* Ga<sub>0.75</sub>Al<sub>0.25</sub>N/Ga<sub>0.625</sub>Al<sub>0.375</sub>N heterojunction, pseudomorphic on AlN(0001): HSE06 + spin-orbit coupling (remark: this method failed a lab check: barrier for holes) hole barrier from the first layer into the second 0.118 eV
* R-3m RbErO2(0001) on Imma Ca3GeO(110): r2SCAN+rVV10 work of separation 0.20 J/m², shortest distance across 3.83 Å, interface dipole -1.31 eV
* B in place of Si at the interface of CoSi2(111) on Si(111), type B, 0.65×10¹⁴ per cm²: r2SCAN (remark: another sort of site lies lower; the Fermi level reaches a band edge; an idealized interface; this method failed its lab check) shift of the electron barrier (doped less clean) 0.23 eV
* film of cubic CaTe (100) on cubic CrN (100): r2SCAN+rVV10 work of separation 0.73 J/m², shortest distance across 2.58 Å, interface dipole -0.27 eV
* Pm-3m RbAu(110) on P-4m2 InGaSb2(100) [zincblende (110)]: r2SCAN+rVV10 work of separation 0.62 J/m², shortest distance across 2.49 Å, interface dipole -2.27 eV
* InP/In0.75Al0.25P on GaAs0.5625Sb0.4375(001): HSE06 + spin-orbit coupling electron barrier from the first layer into the second 0.335 eV, hole barrier from the first layer into the second 0.100 eV, calculated first layer's gap 1.394 eV, calculated second layer's gap 1.829 eV
* interfacial C_Ge or C_Si defect in the Si<sub>0.75</sub>Ge<sub>0.25</sub>/Si(001) heterostructure, 1.69×10¹⁴ per cm²: HSE06 (remark: the alloy is an ordered stand-in) energy relative to the main interface site (in place of Si, in the interior of Si) 0.04 eV, energy relative to the main interface site (in place of Si, in the third atomic layer of Si) 0.00 eV, energy relative to the main interface site (in place of Si, in the second atomic layer of Si) 0.00 eV, energy relative to the main interface site (in place of Ge, in the interior of Si0.75Ge0.25) 0.09 eV
* film of tetragonal AgInSe<sub>2</sub> (103) on tetragonal AgInS<sub>2</sub> (103), fit 3: r2SCAN+rVV10 work of separation 1.35 J/m², shortest distance across 2.48 Å, interface dipole -0.46 eV
* YPt<sub>3</sub>/β-Ga<sub>2</sub>O<sub>3</sub> (001) metal-semiconductor junction: r2SCAN interface energy -0.09 J/m²
* rhombohedral PtTe (0001)/orthorhombic SrCaGe (100) interface: r2SCAN+rVV10 with HSE06 band edges (remark: this method failed a lab check: a barrier's change between two metals on one substrate) electron barrier 0.76 eV, hole barrier 0.10 eV
* film of tetragonal W<sub>2</sub>B (101) on rhombohedral Sb<sub>2</sub>Te<sub>3</sub> (0001): r2SCAN+rVV10 (remark: this method failed a lab check: work of separation) work of separation 2.06 J/m²
* P-for-Si substitution at the graded interface of SiO<sub>2</sub> with (001)-oriented Si, 1.69×10¹⁴ per cm²: r2SCAN (remark: an idealized interface; this method failed its lab check) segregation energy (from the interior of Si) -0.16 eV